crystal  case  method  surface deformation energy [eV]  ΔE$_{def}$ of the adsorbate [eV]  adsorbate-surface interaction energy relative to the deformed fragments [eV]  nonlocal dispersion contribution to the adsorption energy [eV]  change in zero-point energy upon adsorption [eV]  highest harmonic wavenumber of the adsorbate [cm⁻¹]
SiH$_{3}$Cl adsorbed on the hydroxylated α-Al$_{2}$O$_{3}$ (0001) surface (15.3 bridging OH nm⁻²)  molecular adsorption, coverage 0.73 nm⁻²  r2SCAN+rVV10  0.04  0.08  -0.57  -0.19  0.04  2281